Crystal, Case, Functional, Remark, Result
2H-WS2 (P63/mmc) with Nb on 2% of the W sites (3.7×10²⁰ cm⁻³), "bulk layered crystal, periodic array of neutral dopants, at the undoped r2SCAN+rVV10 lattice, no spin-orbit coupling", r2SCAN on r2SCAN+rVV10 geometries, not checked against measurements, Fermi energy below the valence band edge for jellium doping of the pure host to the same hole density 0.268 eV
γ-Co2Zn11, -, rev-vdW-DF2, not checked against measurements, ΔfH at T = 298 K within the harmonic approximation -0.085 eV atom⁻¹